formula	space group	case	functional	remark	result
an N vacancy near the interface of Si3N4 on the polar faces of GaN	-	1.2 Å into the amorphous Si3N4 from interface 1, the Ga face, (0001), of GaN against Si3N4, at a site bonded to 1 Ga + 2 Si	DFT-HSE06	one site in one model; the glass itself may hold the carrier; this method missed its lab check; includes rebonding	mass-weighted displacement ΔQ between charge states +3 and +1 9.1 amu^½ Å
β-Si3N4	P63/m	C on Si's site, charge -3, spin 1/2, about C1 symmetry, nucleus: Si with 4 N at 1.71 to 1.74 Å, 2.53 Å from the atom with the most spin	DD-PBE0 on HSE06 geometries	this charge is never the stable one	spin-up minus spin-down electron count in the atom's Voronoi cell 0.022 electrons